With hybrid DFT (HSE06), we obtain for Nb substituting for Ag (site 2 of 2) in Ag3PSe4 in Pmn21 (1 in 12) a calculated largest energy gap near the Fermi level of 0.609 eV and a calculated highest occupied to lowest unoccupied eigenvalue gap of 0.609 eV.